Simulation summary

compound  system  theory  remark  result
Si(001)-(2×1):H at an in-plane strain of −3.0%  reaction SiCl2(g) + H* → SiHCl2* (insertion in a surface bond) at a surface Si atom, slab model with a 2.22 nm² lateral cell  r2SCAN+rVV10  not checked against measurements  adsorption energy before reaction, E(adsorbed) − E(separated) -0.54 eV; reaction energy relative to the separated reactants -1.99 eV
α-cristobalite SiO2(101) with 4.9 single silanols per nm²  reaction O-Hf(NEtMe)3* + MeNH2 → O-Hf(NHMe)(NEtMe)2* + HNEtMe (co-reactant's ligand exchange; following O-H* + Hf(NEtMe)4 → O-Hf(NEtMe)3* + HNEtMe; the grafted Hf is bonded to one O and one OH of the surface), 1.63 nm² cell  HSE06-D3(BJ)//r2SCAN+rVV10  not checked against measurements  adsorption energy before reaction, E(adsorbed) − E(separated) -0.80 eV; reaction energy at the most stable site found, from separated reactants to separated products -0.12 eV